Calculations on one F atom on free-standing graphene with a single C vacancy whose 3 rim atoms are replaced by N with rev-vdW-DF2 on r2SCAN+rVV10 geometries (remark: barely checked against measurements) yield an E(host) + E(free atom) − E(host + atom) at the lowest-energy site of 2.83 eV, an adsorption energy vs ½ F₂ at the lowest-energy site of -1.66 eV and a deepest-site energy referenced to an adatom on the defect-free sheet of -0.94 eV.